Simulation summary

| formula | symmetry | method | formation energy from the elements [eV/atom] |
|---|---|---|---|
| IrRh2Pt | I-4m2 | RPA@r2SCAN | 0.00 |